(Sc, Sb) co-doped anatase TiO2 (1 Sc_Ti + 1 Sb_Ti in 16 f.u.), lowest-energy config. found, stress = 0, SG Pm, ideal anatase axes a ≤ b / r²SCAN+rVV10 (remark: this method missed its lab check) / frequency of the soft mode polarized along a: 60 cm^-1 / soft-mode frequency (E ∥ b): 248 cm^-1 / ω_soft (E ∥ c): 322 cm^-1 / soft-mode share of the a-axis lattice permittivity: 0.14 / proportion of the ionic dielectric response along b arising from the soft phonon: 0.55 / soft-mode fraction of the ionic dielectric tensor component ε_ion,cc: 0.29